Simulation summary

r2SCAN+rVV10 shifted to the HSE06 gap gives hexagonal potassium bismuthide (#194) a calculated absorption edge offset above Eg of 0.08 eV, an optical absorption edge at 10 μm⁻¹ (direct transitions only) of 1.77 eV, an α_direct at λ = 589 nm of 37 per μm and an ideal solar cell efficiency η (thickness L = 0.5 μm, direct absorption) of 15.6 %. DFT (r2SCAN) gives Zr6RuGe2 (#189) a maximum ρλ over the transport axes of 18.5 ×10⁻¹⁶ Ω m². r2SCAN+U+rVV10 gives CsCuNiCl6 (#5) an E above hull of 105 meV/atom and a ρ_calc of 3.06 g/cm^3. r2SCAN+rVV10 predicts that ordered In0.5Al0.5F2 (#12) has an abs(CQ) for Al of 6.44 MHz and a highest NQR transition frequency for Al of 1.71 MHz.